DFT results

pristine (001) facet of monoclinic-phase ZrO2, ordered monolayer of C6H6O (R-OH → RO* + H*, R = phenyl, H* on a surface anion), 2.48 molecules per nm², 2 per cell / BEEF-vdW on rev-vdW-DF2 geometries (remark: this kind of calculation missed its lab check; such changes were mostly too negative; the surface may rebuild to a lower form) / ΔΦ (vacuum level shift, no band bending): -0.48 eV
bare Al(111) surface, ordered monolayer of the alcohol C4H10O (R-OH → RO* + ½ H2, R = butyl), 3.63 molecules per nm², 1 per cell / r2SCAN+rVV10 on rev-vdW-DF2 geometries (remark: this kind of calculation missed its lab check; such changes were mostly too negative; a thicker slab binds a little more weakly) / ΔΦ: -1.50 eV